Q: What does PBEsol give for neutral v_Se in a sheet of ordered AlTe0.5Se0.5 (36-atom supercell)?
A: The separation of the outermost nuclei along the surface normal is 5.418 Å, the mean outward displacement of first-shell atoms from the defect site is -0.285 Å and the largest host-atom relaxation distance is 0.330 Å.